Computed values

- underdense amorphous InGaZnO4 of density 5.53 g/cm³, O atom (bonded to 3 In; 3.18 Å from the defect) at an O vacancy (charge 0; the missing O was bonded to 1 In, 1 Ga and 1 Zn; nearest metals Zn at 1.4 Å, Ga at 1.7 Å, In at 1.9 Å, Zn at 2.8 Å and Zn at 3.4 Å): HSE06 on r2SCAN geometries (remark: such values missed their lab check; a learned potential made the glass) ¹⁷O quadrupole coupling constant (C_Q) 4.26 MHz